DFT results

crystal & space group & theory & E_form(RPA) of the compound, normalized to one Sr atom [eV] \\
\hline
orthorhombic Pd1 Sr1 & Cmcm, No. 63 & derived from the RPA on formation and cohesion (on PBEsol's orbitals) & -1.18 \\